First-principles data

cyclo[CH2CH2CHCHCH]* → CpH* + H* on Ir(100) / rev-vdW-DF2 (remark: this method missed its lab check) / reaction barrier measured from the adsorbed reactant 0.12 eV
the reaction Ru(CH2CHCHCH2)(PhEt)* → Ru(CH2CHCHCH)(PhEt)* + H* on Ru(0001) precovered with 7.5 H per nm², 1.59 nm² cell, PhEt: ethylbenzene / rev-vdW-DF2 (remark: this method missed its lab check on clean surfaces' barriers; a bond is so stretched that an adsorbate may be little more than its pieces; the barrier may be far too high, as the path may not begin at the reactant's lowest pose) / reaction barrier measured from the adsorbed reactant 0.73 eV
reaction HfH(NH2)CpCl* → HfH(NH2)(Cp)* + Cl* on Hf/N-terminated HfN(100) / optB88-vdW//rev-vdW-DF2 (remark: the same calculation in rev-vdW-DF2 missed its lab check) / reaction barrier measured from the adsorbed reactant 0.36 eV
decomposition of CH2CHCHC* into CHCHCHC* and H* over the Mo/Si-terminated (110) facet of MoSi2 in its tetragonal phase / optB88-vdW//rev-vdW-DF2 (remark: the same calculation in rev-vdW-DF2 missed its lab check) / reaction barrier measured from the adsorbed reactant 0.77 eV
reaction Mo(PhMe)2* → Mo(cyclo[C(CH2)CHCHCHCHCH])(PhMe)* + H* on Mo(110) precovered with 1.1 PhMe per nm², supercell area of 1.75 nm² / optB88-vdW//rev-vdW-DF2 (remark: the same calculation in rev-vdW-DF2 missed its lab check on clean surfaces' barriers; the barrier may be far too high, as the path may not begin at the reactant's lowest pose) / reaction barrier measured from the adsorbed reactant 0.47 eV / ΔETS relative to the clean surface (gas-phase reference for both) 0.28 eV
the reaction HCOO* → HCO* + O* on Rh(100) / r²SCAN+rVV10//rev-vdW-DF2 (remark: the same calculation in rev-vdW-DF2 missed its lab check) / reaction barrier measured from the adsorbed reactant 0.90 eV
the reaction SiBrCl2* → SiCl2* + Br* on Si-terminated ZrSi2(021) (axes c < a < b) / rev-vdW-DF2 (remark: this method missed its lab check) / reaction barrier measured from the adsorbed reactant 0.28 eV
the reaction CH2CHCC* → CHCHCC* + H* on Al/Ru-terminated RuAl(110) / RPBE//rev-vdW-DF2 / reaction barrier measured from the adsorbed reactant 0.23 eV
dissociation of adsorbed SiH3N(CH3)2 into adsorbed SiH2N(CH3)2 and H on the I-covered, Si-terminated TaSi2(10-12) surface (6.5 I nm⁻²), supercell area of 1.53 nm² / RPBE//rev-vdW-DF2 (remark: the surface itself rearranges; an adsorbed state may be short-lived; it may split as it lands; the search may have missed a lower arrangement of the layer; the reactant is unbound in this method, so this means little) / reaction barrier measured from the adsorbed reactant 3.10 eV
reaction Ni(CH2CHCH2)(Cp)* → Ni(Cp)* + CH2CHCH2* on Si-terminated NiSi2(111) precovered with 15.6 Si per nm², supercell area of 1.15 nm² / r²SCAN+rVV10//rev-vdW-DF2 (remark: the same calculation in rev-vdW-DF2 missed its lab check on clean surfaces' barriers; the surface itself rearranges; the layer rearranges into a lower form than its reference; the barrier may be far too high, as the path may not begin at the reactant's lowest pose; the path may rise further; only an estimate, as no saddle converged) / reaction barrier measured from the adsorbed reactant 1.02 eV
elementary dissociation Al(CH3CH(CH2)CH3)3* → Al(CH3CH(CH2)CH3)2* + CH3CH(CH2)CH3* on NiAl(100) terminated by Al / optB88-vdW//rev-vdW-DF2 (remark: the same calculation in rev-vdW-DF2 missed its lab check) / reaction barrier measured from the adsorbed reactant 0.02 eV / Ea,app (from the gas-phase reactant) -1.91 eV
the reaction Si3H8* → SiH3SiH2* + SiH3* on Si-terminated CoSi2(111) precovered with 1.3 iPr-amd per nm², 1.49 nm² cell, iPr-amd: N,N'-diisopropylacetamidinate / rev-vdW-DF2 (remark: this method missed its lab check on clean surfaces' barriers; a lower path, on which other bonds change too, may exist; only an estimate, as no saddle converged) / reaction barrier measured from the adsorbed reactant 0.67 eV / reverse barrier height, Eb,rev, from products at infinite separation on the surface 1.94 eV / Ea,app (from the gas-phase reactant) 0.27 eV